Computed values

r2SCAN+U+rVV10 predicts that Mn13Ge2I24 in P-31c has a G of 9 GPa and a Young's modulus of 23 GPa.

r²SCAN gives Y2Si4N7 in P1 a G of 85 GPa and a Young's modulus of 213 GPa.

r²SCAN gives scandium hafnium tungsten carbide (ScHfW3C5) in Pmn21 a G of 205 GPa and a Young's modulus of 506 GPa.

r²SCAN gives Zr3InC2 MAX phase a G of 104 GPa and a Young's modulus of 253 GPa.